Compound	System	Functional	Remark	Calculated E$_g$(doped) − E$_g$(undoped), taken between host-like band edges [eV]
InGaZnO4 (R3m) with Ti on 4% of the Ga sites (4.9×10²⁰ cm⁻³)	crystal with Ga and Zn in separate layers, periodic array of neutral dopants, at the undoped r2SCAN lattice, no spin-orbit coupling	r²SCAN	the same calculation in HSE06 missed its lab check	0.043
As-substituted 3C-SiC (F-43m) at a doping level of 3.0×10²¹ atoms/cm³ (6.25% of Si lattice positions)	periodically repeated neutral dopants, lattice constants fixed at the undoped r2SCAN values, no SOC	LAK on r2SCAN geometries	the same calculation in HSE06 missed its lab check	-0.063
heavily doped β-Ga$_2$O$_3$ (C2/m) in which Sn occupies 1.67% of the Ga positions (N_Sn = 6.3×10²⁰ cm⁻³)	neutral dopant in a periodic supercell, site coordinated by 6 O, undoped r2SCAN lattice parameters, C$_s$ site symmetry, without SOC	LAK on r2SCAN geometries	the same calculation in HSE06 missed its lab check	-0.038
In2O3 (Ia-3) with Ga on 6.25% of the In sites (1.9×10²¹ cm⁻³)	periodic array of neutral dopants, site beside 6 O, at the undoped r2SCAN lattice, site symmetry -3, no spin-orbit coupling	HSE06 on r2SCAN geometries	this method missed its lab check; another form is close in energy, and other methods may prefer it	-0.049
InGaZnO4 (R3m) with Hf on 11.1% of the Zn sites (1.4×10²¹ cm⁻³)	crystal with Ga and Zn in separate layers, periodic array of neutral dopants, at the undoped r2SCAN lattice, no spin-orbit coupling	r²SCAN	the same calculation in HSE06 missed its lab check	0.124
P63mc 4H-SiC with 1.56% substitution of C by Sn (7.6×10²⁰ cm⁻³)	periodic neutral impurity centers of 3m symmetry, hexagonal site with a first shell of 4 Si, pristine r2SCAN lattice vectors, non-SOC calculation	TASK on r2SCAN geometries	the same calculation in HSE06 missed its lab check; another form is close in energy, and other methods may prefer it; other states lie between the host-like edges	0.100
InP:Be (F-43m, [Be] = 1.2×10²¹ cm⁻³, 6.25% of the In sublattice)	regular array of uncharged dopant atoms, r2SCAN+rVV10-optimized cell of the undoped host, spin-orbit effects omitted	HSE06 on r2SCAN geometries	this method missed its lab check	-0.014
SiGe (F-43m) with Bi on 3.12% of the Ge sites (7.3×10²⁰ cm⁻³)	ordered alloy, periodic array of neutral dopants, at the undoped r2SCAN lattice, no spin-orbit coupling	TASK on r2SCAN geometries	the same calculation in HSE06 missed its lab check	-0.090
SnO$_2$ (space group P42/mnm) with 2.08% of the Sn atoms replaced by Ge (5.7×10²⁰ cm⁻³)	periodically repeated neutral dopants, lattice constants fixed at the undoped r2SCAN values, no SOC	TASK on r2SCAN geometries	the same calculation in HSE06 missed its lab check	-0.074
4H-SiC (P63mc) with B on 2.08% of the Si sites (1.0×10²¹ cm⁻³)	periodic array of neutral dopants, site beside 4 C (hexagonal), at the undoped r2SCAN lattice, site symmetry 3m, no spin-orbit coupling	HSE06 on r2SCAN geometries	this method missed its lab check; another form is close in energy, and other methods may prefer it	-0.082
InAs (F-43m) at a substitutional Be doping level of 6.6×10²⁰ cm⁻³ (In-site dopant fraction x = 3.7%)	regular array of uncharged dopant atoms, r2SCAN+rVV10-optimized cell of the undoped host, spin-orbit effects omitted	r²SCAN	the same calculation in HSE06 missed its lab check	0.048
GaN (space group P63mc) doped with 2.7×10²¹ cm⁻³ Si (6.25% of the Ga sublattice)	periodically repeated neutral dopants, lattice constants fixed at the undoped r2SCAN values, no SOC	HSE06 on r2SCAN geometries	this method missed its lab check	-0.274
ZnO (space group P63mc) doped with 1.2×10²¹ cm⁻³ Al (2.78% of the Zn sublattice)	periodically repeated neutral dopants, lattice constants fixed at the undoped r2SCAN values, no SOC	LAK on r2SCAN geometries	the same calculation in HSE06 missed its lab check	-0.006
2H-MoS2 (P63/mmc) with Nb on 2% of the Mo sites (3.7×10²⁰ cm⁻³)	bulk layered crystal, periodic array of neutral dopants, at the undoped r2SCAN+rVV10 lattice, no spin-orbit coupling	r2SCAN on r2SCAN+rVV10 geometries	the same calculation in HSE06 missed its lab check	-0.024
2H-stacked WS$_2$ (P63/mmc) in which arsenic substitutes for 1% of the sulfur atoms (impurity density 3.7×10²⁰ cm⁻³)	neutral dopants periodically arranged in the layered bulk, cell fixed to the undoped r2SCAN+rVV10 one, spin-orbit interaction omitted	TASK on r2SCAN+rVV10 geometries	the same calculation in HSE06 missed its lab check	-0.037
hexagonal WSe$_2$ (2H, P63/mmc) with 6.25% P occupancy of the Se site (2.0×10²¹ P atoms/cm³)	neutral dopants periodically arranged in the layered bulk, cell fixed to the undoped r2SCAN+rVV10 one, spin-orbit interaction omitted	HSE06 on r2SCAN+rVV10 geometries	this method missed its lab check	-0.395
2H-stacked MoSe$_2$ (P63/mmc) in which arsenic substitutes for 1.56% of the selenium atoms (impurity density 5.0×10²⁰ cm⁻³)	neutral dopants periodically arranged in the layered bulk, cell fixed to the undoped r2SCAN+rVV10 one, spin-orbit interaction omitted	LAK on r2SCAN+rVV10 geometries	the same calculation in HSE06 missed its lab check	-0.041
SnO2 (P42/mnm) with Pb on 4.17% of the Sn sites (1.1×10²¹ cm⁻³)	periodic array of neutral dopants, at the undoped r2SCAN lattice, no spin-orbit coupling	r²SCAN	the same calculation in HSE06 missed its lab check	-0.114
InAs (F-43m) at a substitutional Mg doping level of 2.8×10²⁰ cm⁻³ (In-site dopant fraction x = 1.56%)	regular array of uncharged dopant atoms, r2SCAN+rVV10-optimized cell of the undoped host, spin-orbit effects omitted	TASK on r2SCAN geometries	the same calculation in HSE06 missed its lab check	0.040
gallium-doped 4H-SiC (P6_3mc) containing 1.0×10²¹ cm⁻³ of substitutional Ga_Si (2.08% of that sublattice)	periodic neutral impurity centers of 3m symmetry, hexagonal site with a first shell of 4 C, pristine r2SCAN lattice vectors, non-SOC calculation	r²SCAN	the same calculation in HSE06 missed its lab check; another form is close in energy, and other methods may prefer it	-0.010
heavily doped InGaZnO$_4$ (R3m) in which 3.1×10²¹ cerium atoms per cm³ replace 25% of the indium atoms	crystalline, Ga and Zn in distinct layers, ordered neutral dopants, lattice constants fixed at pristine r2SCAN values, SOC neglected	r²SCAN	the same calculation in HSE06 missed its lab check; dopant states pin the Fermi level, so the carrier count is an estimate	0.300
InAs (F-43m) with Se on 3.12% of the As sites (5.6×10²⁰ cm⁻³)	periodic array of neutral dopants, at the undoped r2SCAN+rVV10 lattice, no spin-orbit coupling	HSE06 on r2SCAN geometries	this method missed its lab check	-0.036
GaAs (F-43m) at a substitutional Zn doping level of 8.1×10²⁰ cm⁻³ (Ga-site dopant fraction x = 3.7%)	periodically repeated neutral dopants, lattice constants fixed at the undoped r2SCAN values, no SOC	TASK on r2SCAN geometries	the same calculation in HSE06 missed its lab check	-0.039
ZnO (space group P63mc) doped with 2.6×10²¹ cm⁻³ B (6.25% of the Zn sublattice)	periodically repeated neutral dopants, lattice constants fixed at the undoped r2SCAN values, no SOC	LAK on r2SCAN geometries	the same calculation in HSE06 missed its lab check	-0.208
antimony-doped germanium (Fd-3m) with a substitutional dopant concentration of 3.4×10²⁰ cm⁻³ (0.781 at.%)	periodic dopants in the neutral charge state, undoped r2SCAN lattice vectors, spin-orbit effects omitted, bottom of the conduction band taken at L	HSE06 on r2SCAN geometries	this method missed its lab check; the band edge that is followed isn't the host's outermost in this method	-0.015
Sb-substituted 3C-SiC (F-43m) at a doping level of 3.0×10²¹ atoms/cm³ (6.25% of C lattice positions)	periodically repeated neutral dopants, lattice constants fixed at the undoped r2SCAN values, no SOC	HSE06 on r2SCAN geometries	this method missed its lab check	-0.974
hexagonal ZnO (P63mc) in which Si substitutes for 2.08% of the Zn (dopant concentration 8.8×10²⁰ cm⁻³)	periodically repeated neutral dopants, lattice constants fixed at the undoped r2SCAN values, no SOC	r²SCAN	the same calculation in HSE06 missed its lab check	-0.066
SnO$_2$ (space group P42/mnm) with 2.08% of the Sn atoms replaced by Nb (5.7×10²⁰ cm⁻³)	periodically repeated neutral dopants, lattice constants fixed at the undoped r2SCAN values, no SOC	r²SCAN	the same calculation in HSE06 missed its lab check; dopant states pin the Fermi level, so the carrier count is an estimate	0.065
carbon-doped silicon (Fd-3m) with a substitutional dopant concentration of 9.2×10²⁰ cm⁻³ (1.85 at.%)	periodically repeated neutral dopants, lattice constants fixed at the undoped r2SCAN values, no SOC	HSE06 on r2SCAN geometries	this method missed its lab check; other states lie between the host-like edges	-0.009
β-Ga$_2$O$_3$ (space group C2/m) doped with 3.2×10²¹ cm⁻³ Al (8.33% substitution on the Ga sublattice)	neutral dopant in a periodic supercell, site coordinated by 6 O, undoped r2SCAN lattice parameters, C$_s$ site symmetry, without SOC	TASK on r2SCAN geometries	the same calculation in HSE06 missed its lab check; another form is close in energy, and other methods may prefer it	0.064
heavily doped InGaZnO$_4$ (R3m) in which 1.4×10²¹ niobium atoms per cm³ replace 11.1% of the zinc atoms	crystalline, Ga and Zn in distinct layers, ordered neutral dopants, lattice constants fixed at pristine r2SCAN values, SOC neglected	HSE06 on r2SCAN geometries	this method missed its lab check; its carriers are neither clearly free nor bound	0.038
SiGe (F-43m) at a substitutional Sb doping level of 2.2×10²⁰ cm⁻³ (Si-site dopant fraction x = 0.926%)	ordered alloy, periodically repeated neutral dopants, lattice constants fixed at the undoped r2SCAN values, no SOC	LAK on r2SCAN geometries	the same calculation in HSE06 missed its lab check	-0.011